Computed values

DFT-r2SCAN run on GaBaBO3F2 (P-62c) finished: E_f = -3.1 eV per atom
DFT-PBE run on NiCoAs2 (P-3m1), -1.6% [11-20] uniaxial strain finished: atomic volume = 14 Å³ per atom